First-principles data

LDA predicts that tetragonal LuCuCoP₂ in I4̄m2, tetragonal (remark: doubtful: it includes the strain energy of another functional's geometry) has an E_f of -0.88 eV per atom.

PBEsol gives tetragonal Sc₂Zn in I4/mmm, tetragonal an E_f of -0.22 eV per atom.

PBEsol predicts that tetragonal Ca₂Y₄AlGaO₂ in I4/mmm, tetragonal has an E_f of -1.45 eV per atom.

PBEsol predicts that trigonal Ru₃Rh₂Co₇ in P3m1, trigonal has an E_f of 0.10 eV per atom.

SevenNet-l3i5 (machine-learned potential) predicts that tetragonal Cs₃RbPd₂H₈ in P4̄, tetragonal has an E_f of -0.27 eV per atom.

SevenNet-l3i5 (machine-learned potential) predicts that monoclinic Nb₄W₂C₅ in C2, monoclinic has an E_f of -0.33 eV per atom.

HSE06 predicts that ullmannite-type IrSbSe in P213 has an E_f of -0.68 eV per atom.

r2SCAN gives orthorhombic Hf₂Ti₂Mn₃Ir in Pmmm, orthorhombic (remark: doubtful) an E_f of -0.31 eV per atom.

PBEsol predicts that monoclinic Al₃GaTi₂O₁₀ in Cm, monoclinic has an E_f of -2.94 eV per atom.

rev-vdW-DF2 gives monoclinic Al₂Ga₄SeS₅ in Cm, monoclinic an E_f of -0.79 eV per atom.

r2SCAN+D3(BJ) predicts that Hg4Se3S in Pm has an E_f of -0.21 eV per atom.

MACE-MPA-0 (machine-learned potential) gives orthorhombic Mo₂Pd₁₀CuAg₃ in Amm2, orthorhombic an E_f of -0.06 eV per atom.